LDA run on AlGa3P2Sb2 (space group R3m) (remark: without LO-TO splitting) finished: maximum zone-center phonon frequency (no LO-TO splitting) = 434 cm^-1
PET-OMat-S (machine-learned potential) run on ZnNi6W (space group P4/mmm), (001) in-plane biaxial strain of +1% (remark: without LO-TO splitting) finished: maximum zone-center phonon frequency (no LO-TO splitting) = 273 cm^-1